DFT results

ZrMnPd6 (space group P4/mmm), on the lattice of TaMnPd6
functional: DFT (LDA)
computed VBM–CBM gap: 0.00 eV

zinc thiogallate (space group Fd3̄m, cubic)
functional: HSE12
computed VBM–CBM gap: 2.64 eV

Li₇TaO₆ (space group R3, rhombohedral), +1.5% shear strain between [11-20] and [1-100]
functional: DFT-HSE06
computed VBM–CBM gap: 6.13 eV

Ti2FeIr2CuGa2 (space group P-4m2), -1.5% biaxial strain in the (001) plane, other dimensions held
functional: BEEF-vdW
computed VBM–CBM gap: 0.00 eV

ordered Y₃Sc₀.₅In₀.₅N₄ (space group P2/m, monoclinic), -1.5% biaxial strain in the (100) plane
functional: WC
computed VBM–CBM gap: 0.40 eV

C10H8Cl2AgI2N2 (space group P-1), -2.4% biaxial strain in the (001) plane
functional: HSE06+D3(BJ)
computed VBM–CBM gap: 0.00 eV

SnPtS₂Te₂ (space group P2/m, monoclinic), +2.4% biaxial strain in the (001) plane
functional: DFT (LDA)
computed VBM–CBM gap: 0.00 eV

HfZr3STe7 (space group P3m1), at 4.5 GPa
functional: HSE06+D3(BJ)
computed VBM–CBM gap: 0.00 eV

Zn2SbTi3O8 (space group R-3m), -1% biaxial strain in the (10-10) plane
functional: DFT-HSE06
computed VBM–CBM gap: 0.00 eV

Cr₃Zn₃O₈ (space group R3̄m, rhombohedral), spins up-up-down
functional: DFT-HSE06
computed VBM–CBM gap: 0.00 eV

Nb₇Sn (space group I4/mmm, tetragonal), -1.2% biaxial strain in the (110) plane
functional: DFT (LDA)
computed VBM–CBM gap: 0.00 eV

In₅P₂Bi₂Sb (space group C2, monoclinic), -0.75% biaxial strain in the (001) plane
functional: DFT-HSE06
computed VBM–CBM gap: 0.00 eV

BaSrBiSbO₆ (space group F4̄3m, cubic)
functional: DFT-HSE06
computed VBM–CBM gap: 2.75 eV

Mn₃CdGe₂ (space group P6/mmm, hexagonal)
functional: DFT-HSE06
computed VBM–CBM gap: 0.00 eV

MnRh₂Al₄ (space group P4/mmm, tetragonal), on the lattice of MnRh2Cd4
functional: PBEsol+DMFT
computed VBM–CBM gap: 0.00 eV

Zr₃GeO (space group Cmcm, orthorhombic)
functional: mBEEF
computed VBM–CBM gap: 0.00 eV